DFT results

PBEsol predicts that Ti4CN3 in C2/m has a unit-cell parameter a of 9.919 Å, a cell length b of 2.987 Å, a c-axis lattice parameter of 5.174 Å, a mass density of 5.400 g/cc, a mean NN distance of 2.105 Å and a ∠(a, c) of the conventional cell of 100.0 deg.
r²SCAN gives Sc3GaO6 in R3 ((0001) in-plane biaxial strain of +1%) a calculated minimum direct band gap of 4.900 eV.